Simulation summary

Within LDA on r²SCAN+rVV10 geometries, a freestanding (111)-oriented film of cubic HfO2 (P-43m, 5 cation layers thick) (with 4 H2O taken up on each face per 44 Å² cell) (remark: not checked against measurements) is found to have a polymorph energy of the bulk from which the slab was cut, measured from the monoclinic (P21/c) bulk of 127.7 meV per cation.
a freestanding (111)-oriented film of cubic ZrO2 (P-43m, 5 cation layers thick) (with 2 × (O replaced by 2 F) on each face per 45 Å² cell) was studied in one-shot HSE06 on r²SCAN+rVV10 orbitals and geometries (remark: not checked against measurements), where its polymorph energy of the bulk from which the slab was cut, measured from the monoclinic (P21/c) bulk equals 126.6 meV per cation.
Within LDA on r²SCAN+rVV10 geometries, a free-standing (100) film of 8 cation layers cut from tetragonal (P42/nmc) Hf0.5Zr0.5O2 (indexed on a 3.6 × 3.6 × 5.2 Å cell, Hf and Zr in alternate planes, with 2 × (O replaced by 2 F) on each face per 37 Å² cell) (remark: not checked against measurements) is found to have a polymorph energy of the bulk from which the slab was cut, measured from the monoclinic (P21/c) bulk of 84.5 meV per cation.